Simulation summary

| compound | case | theory | remark | standard Gibbs energy change at 25 °C [kJ/mol] |
|---|---|---|---|---|
| aqueous conversion of [Y(H2PO4)(H2O)7]²⁺ (square antiprismatic, singlet, ligand bound by 1 phosphoryl O, protonated at phosphoryl O ×2) to [Y(H2PO4)(H2O)6]²⁺ (capped trigonal prismatic, singlet, ligand bound by 1 phosphoryl O, protonated at phosphoryl O ×2) | balanced by liquid water; ligand, in any protonation state: phosphate | LC-ωPBE-D3(BJ)/SMD//B3LYP-D4 with no outer waters | not checked against measurements | -2.1 |
| aqueous conversion of [Co(HO2)(H2O)5]⁺ (octahedral, quartet, ligand bound by 1 O, protonated at O) to [Co(HO2)(H2O)4]⁺ (trigonal bipyramidal, quartet, ligand bound by 1 O, protonated at O) | balanced by liquid water; ligand, in any protonation state: peroxide | r2SCAN-D4/SMD//B3LYP-D4 with no outer waters | not checked against measurements | 9.0 |
| aqueous conversion of [TiF(H2O)5]³⁺ (octahedral, singlet) to [TiF(H2O)6]³⁺ (pentagonal bipyramidal, singlet) | H₂O(l) used to balance the equation | PBE0-D3(BJ)/SMD//B3LYP-D4 with no outer waters | not checked against measurements | 12.2 |
| the aqueous conversion of [Cu(H2O)6]²⁺ (octahedral, doublet) to [Cu(H2O)5]²⁺ (square pyramidal, doublet) | balanced by liquid water | ωB97M-V/SMD//B3LYP-D4 with no outer waters | not checked against measurements | 5.5 |
| aqueous conversion of [CoCl5(H2O)]²⁻ (octahedral, singlet) to [CoCl5]²⁻ (trigonal bipyramidal, quintet) | H₂O(l) used to balance the equation | PBE0-D3(BJ)/SMD//B3LYP-D4 with no outer waters | not checked against measurements; a closed shell was kept, though an open one is lower; a species may have a lower form | -57.6 |
| aqueous conversion of [La(NH3)(OH)(H2O)7]²⁺ (tricapped trigonal prismatic, singlet) to [La(NH3)(OH)(H2O)5]²⁺ (pentagonal bipyramidal, singlet) | H₂O(l) used to balance the equation | PBE0-D3(BJ)/SMD//B3LYP-D4 with no outer waters | not checked against measurements | -10.9 |
| the aqueous conversion of [VO2(C4H6O6)(H2O)3]⁺ (distorted octahedral, singlet, ligand bound by 1 carboxyl O, protonated at alcohol O ×2 and carboxyl O ×2) to [VO(C4H5O6)(OH)(H2O)2]⁺ (trigonal bipyramidal, singlet, ligand bound by 1 alcohol O, protonated at alcohol O and carboxyl O ×2) | balanced by liquid water; ligand, in any protonation state: L-tartrate | PBE0-D3(BJ)/SMD//B3LYP-D4 with no outer waters | not checked against measurements | -10.6 |
| aqueous conversion of [TiO(C2H3O2)(OH)2(H2O)2]⁻ (distorted octahedral, singlet, ligand bound by 1 carboxyl O) to [Ti(C2H3O2)(OH)4]⁻ (trigonal bipyramidal, singlet, ligand bound by 1 carboxyl O) | balanced by liquid water; ligand, in any protonation state: acetate | ωB97M-V/SMD//B3LYP-D4 with no outer waters | not checked against measurements | -12.7 |
| aqueous conversion of [Co(C2H2O2S)(H2O)4] (octahedral, quartet, ligand bound by 1 carboxyl O and 1 thiol S) to [Co(C2H2O2S)(H2O)2] (tetrahedral, quartet, ligand bound by 1 carboxyl O and 1 thiol S) | balanced by liquid water; ligand, in any protonation state: thioglycolate | ωB97M-V/SMD//B3LYP-D4 with no outer waters | not checked against measurements | 3.6 |
| the aqueous conversion of [Ru(C6H4O2)(H2O)4]⁺ (octahedral, doublet, ligand bound by 2 phenolic O) to [Ru(C6H5O2)(OH)(H2O)3]⁺ (octahedral, doublet, ligand bound by 1 phenolic O and 1 phenolic OH, protonated at coordinated phenolic O) | balanced by liquid water; ligand, in any protonation state: catecholate | r2SCAN-D4/SMD//B3LYP-D4 with no outer waters | not checked against measurements | 23.5 |
| aqueous conversion of [Co(NCS)(H2O)5]⁺ (octahedral, quartet, ligand bound by 1 N) to [Co(NCS)(H2O)4]⁺ (trigonal bipyramidal, quartet, ligand bound by 1 N) | balanced by liquid water; ligand, in any protonation state: thiocyanate | r2SCAN-D4/SMD//B3LYP-D4 with no outer waters | not checked against measurements | 16.7 |
| aqueous conversion of [Zr(OH)2(H2O)6]²⁺ (dodecahedral, singlet) to [Zr(OH)2(H2O)5]²⁺ (pentagonal bipyramidal, singlet) | H₂O(l) used to balance the equation | r2SCAN-D4/SMD//B3LYP-D4 with no outer waters | not checked against measurements | -5.9 |